formula & symmetry & system & method & remark & principal ⁹¹Zr hyperfine value (smallest in size) [MHz] & principal ⁹¹Zr hyperfine value (middle in size) [MHz] & principal ⁹¹Zr hyperfine value (largest in size) [MHz] \\
\hline
monoclinic ZrO2 & P21/c & Cl on O's site next to Ta on Zr's site, charge 0, spin 1, on the O site with 3 Zr at a mean 2.09 Å, about C1 symmetry, nucleus: Zr with 7 O at 2.05 to 2.28 Å, 3.19 Å from the atom with the most spin & DFT-HSE06 & hardly checked against measurements for such a metal; the isotropic part is numerically unsure by about 3 MHz; the isotropic part lacks core polarization & 2.12 & 4.48 & 5.74 \\
HfZrO4 & Pc & W on Hf's site next to a vacancy of Hf, polar orthorhombic phase, Hf and Zr in alternate (001) planes, charge -3, spin 1/2, about C1 symmetry, nucleus: Zr with 7 O at 1.94 to 2.46 Å, 3.87 Å from the atom with the most spin & DFT-HSE06 & hardly checked against measurements for such a metal; the isotropic part is numerically unsure by about 3 MHz; the isotropic part lacks core polarization & -4.99 & -5.22 & -6.98 \\